Simulation summary

At the DFT-PBEsol level, the Sc-Y compound Sc₂Y [R-3m] shows a volume of 25.8 Å³ per atom.